Si2CGe(100) slab (Pmn21, orthorhombic), film 5.2 angstroms in thickness; WC; work function Φ: 4.77 eV